DFT results

DFT-r2SCAN run on orthorhombic Rb2SnO2 (P212121, No. 19) finished: electrons per atom (filled shells, O 2p) = 5.2, band centre from the valence band top (filled shells, O 2p) = -2.21 eV
DFT-r2SCAN run on tetragonal Y2MgAu4Zn3 (P-4m2, No. 115) finished: electrons per atom (filled shells, Y 4d) = 2.2, band centre from the Fermi level (filled shells, Y 4d) = -2.39 eV, electrons per atom (filled shells, Au 5d) = 9.7, band centre from the Fermi level (filled shells, Au 5d) = -5.05 eV, electrons per atom (filled shells, Zn 3d) = 10, band centre from the Fermi level (filled shells, Zn 3d) = -7.58 eV
r2SCAN+U run on monoclinic Li2NiCr(PO4)2 (P21/m, No. 11) finished: electrons per atom (filled shells, Ni 3d) = 8.2, band centre from the valence band top (filled shells, Ni 3d) = -5.16 eV, electrons per atom (filled shells, Cr 3d) = 4.4, band centre from the valence band top (filled shells, Cr 3d) = -2.01 eV, electrons per atom (filled shells, P 3p) = 1.1, band centre from the valence band top (filled shells, P 3p) = -8.36 eV
DFT-r2SCAN run on orthorhombic ZrTa2NbB4 (Pmm2, No. 25) finished: electrons per atom (filled shells, B 2p) = 2.5, band centre from the Fermi level (filled shells, B 2p) = -4.02 eV
r2SCAN+rVV10 run on orthorhombic La4GeBiN (Cmcm, No. 63) finished: electrons per atom (filled shells, N 2p) = 3.8, band centre from the Fermi level (filled shells, N 2p) = -3.33 eV
DFT-r2SCAN run on orthorhombic Ce2Ir5B4 (Fmmm, No. 69) finished: electrons per atom (filled shells, B 2p) = 2.5, band centre from the Fermi level (filled shells, B 2p) = -4.96 eV
DFT-r2SCAN run on orthorhombic BaRh5Sb2 (Immm, No. 71) finished: electrons per atom (filled shells, Ba 5p) = 5.9, band centre from the Fermi level (filled shells, Ba 5p) = -13.12 eV, electrons per atom (filled shells, Rh 4d) = 8.5, band centre from the Fermi level (filled shells, Rh 4d) = -2.14 eV, electrons per atom (filled shells, Sb 5s) = 1.5, band centre from the Fermi level (filled shells, Sb 5s) = -10.33 eV
r2SCAN+rVV10 run on ScIn4Cl7 (C2/m) finished: electrons per atom (filled shells, Sc 3d) = 1.5, electrons per atom (filled shells, In 5s) = 1.8, band centre from the valence band top (filled shells, In 5s) = -2.65 eV, electrons per atom (filled shells, In 5p) = 0.8, electrons per atom (filled shells, Cl 3p) = 5.4, band centre from the valence band top (filled shells, Cl 3p) = -3.49 eV
DFT-r2SCAN run on tetragonal TiNb2Pd (P4mm, No. 99) finished: electrons per atom (filled shells, Ti 3d) = 2.8, band centre from the Fermi level (filled shells, Ti 3d) = -1.56 eV, electrons per atom (filled shells, Nb 4d) = 4.3, band centre from the Fermi level (filled shells, Nb 4d) = -1.94 eV, electrons per atom (filled shells, Pd 4d) = 9.2, band centre from the Fermi level (filled shells, Pd 4d) = -3.88 eV
DFT-r2SCAN run on orthorhombic zinc tantalate finished: electrons per atom (filled shells, Zn 3d) = 9.9, band centre from the valence band top (filled shells, Zn 3d) = -4.02 eV, electrons per atom (filled shells, Ta 5d) = 2.3, band centre from the valence band top (filled shells, Ta 5d) = -3.93 eV, electrons per atom (filled shells, O 2p) = 5.0, band centre from the valence band top (filled shells, O 2p) = -2.58 eV
r2SCAN+rVV10 run on monoclinic Na3Np2PuSe6 (C2/m, No. 12) finished: electrons per atom (filled shells, Np 6d) = 2.0, electrons per atom (filled shells, Np 5f) = 4.2, band centre from the valence band top (filled shells, Np 5f) = -0.69 eV, electrons per atom (filled shells, Pu 6d) = 2.0, electrons per atom (filled shells, Pu 5f) = 5.4, band centre from the valence band top (filled shells, Pu 5f) = -0.77 eV
DFT-r2SCAN run on orthorhombic Tl2TiO3 (Pnma, No. 62) finished: electrons per atom (filled shells, O 2p) = 4.9, band centre from the valence band top (filled shells, O 2p) = -2.64 eV